Calculated properties

formula	case	method	bond distance R(V–Cl) [angstrom]	V–O(oxo) bond distance [angstrom]
[VO2Cl2]⁻ dissolved in water	singlet, tetrahedral structure	B3LYP-D4/C-PCM with no outer waters	2.234	1.609